Calculated properties

When orthorhombic Ti4Ir2Si3Ge (space group Amm2) is calculated with PBEsol, the formation enthalpy is -0.90 eV per atom.
When BaFe4InO7 (space group F-43m) is calculated with r2SCAN (remark: not the ground state), the formation enthalpy is -1.77 eV per atom.
When CrPS3 (space group C2/m) is calculated with rev-vdW-DF2, the formation enthalpy is -0.46 eV per atom.
We ran r²SCAN+D3(BJ) on CsCdInP2 (space group C2/m) (remark: doubtful: it includes the strain energy of another functional's geometry) and found that its formation enthalpy is -0.38 eV per atom.
When cubic LiAg2F4 (space group Fd-3m) is calculated with r²SCAN+D3(BJ) (remark: doubtful: it includes the strain energy of another functional's geometry), the formation enthalpy is -1.65 eV per atom.
When orthorhombic TiNbRh6Tl4 (space group Cmmm) is calculated with PBEsol, the formation enthalpy is -0.17 eV per atom.
When double perovskite Ba2MgWO6 (space group Fm-3m) is calculated with PBEsol, the formation enthalpy is -2.88 eV per atom.
When rhombohedral KTlCa2Br6 (space group R3) is calculated with PET-OMAD-S (machine-learned potential), the formation enthalpy is -1.85 eV per atom.